DFT results

PBE0-D3(BJ) gives gaseous TiI3 a molecular dipole moment of 0.00 D, an E_HOMO of -7.61 eV, a theoretical ΔE_HOMO-LUMO of 4.33 eV, a vibrational zero-point energy of 5.9 kJ mol⁻¹ and a standard absolute entropy, 298 K of 382 J/(mol K).

r²SCAN gives an yttrium substitutional on scandium in L12 ScAl3 (remark: not checked against measurements) a defect relaxation volume of 8.2 Å3, a strain derivative of the formation energy under tensile biaxial strain in the (001) plane of -77 meV/% and a formation energy change per unit tensile strain under [100] uniaxial stress of -32 meV/%.